First-principles data

## AgLi3Nd2 in R-3m, No. 166
WC results
density of states within about 0.2 eV of the Fermi level: 4.719 states/eV per atom
spin polarisation near the Fermi level: 85.24 %
largest spin moment on one atom: 3.685 μB

## half-Heusler MnIrSb in F-43m, No. 216, +1.5% biaxial strain in the (111) plane
WC results
density of states within about 0.2 eV of the Fermi level: 0.451 states/eV per atom
mean Fermi velocity: 4.161 10⁵ m/s
spin polarisation near the Fermi level: 62.47 %
largest spin moment on one atom: 3.173 μB

## ZrHfCr2N4 in P2/m, No. 10, on the lattice of Cr2HfTiN4
WC results
density of states within about 0.2 eV of the Fermi level: 0.215 states/eV per atom
spin polarisation near the Fermi level: -83.05 %
largest spin moment on one atom: 2.010 μB

## Lu2AgTl in Fm-3m, at 3 GPa
PBEsol results
density of states within about 0.2 eV of the Fermi level: 0.711 states/eV per atom
mean Fermi velocity: 2.951 10⁵ m/s

## Sn2Si3CGe4 in R3m, No. 160, at 6 GPa
r2SCAN results
density of states within about 0.2 eV of the Fermi level: 0.130 states/eV per atom

## Cd4CuAuLi2 in R3m, No. 160
PBE results
density of states within about 0.2 eV of the Fermi level: 0.294 states/eV per atom

## Re2S3Se, two-dimensional crystal
rSCAN results
density of states within about 0.2 eV of the Fermi level: 0.275 states/eV per atom

## WNbTe4, sheet, +4% biaxial strain in its plane
PBEsol results
density of states within about 0.2 eV of the Fermi level: 0.673 states/eV per atom
energy relative to the unstrained cell: 28.63 meV/atom
mean in-plane stress, positive in tension: 2.982 N/m

## RuSrO3 in Cmcm, No. 63
WC results
density of states within about 0.2 eV of the Fermi level: 0.617 states/eV per atom

## theta-TaN in P-6m2, -4.5% biaxial strain in the (0001) plane, other dimensions held
SCAN results
density of states within about 0.2 eV of the Fermi level: 0.027 states/eV per atom
energy relative to the unstrained cell: 136.6 meV/atom
mean in-plane stress, positive in tension: -50.18 GPa

## NbZr in P2_1/m, No. 11
PBEsol results
density of states within about 0.2 eV of the Fermi level: 1.459 states/eV per atom
mean Fermi velocity: 3.174 10⁵ m/s

## Zn2SrSb2 in P-3m1, No. 164, +3% uniaxial strain along [11-20]
PBEsol results
remark: doubtful
density of states within about 0.2 eV of the Fermi level: 0.060 states/eV per atom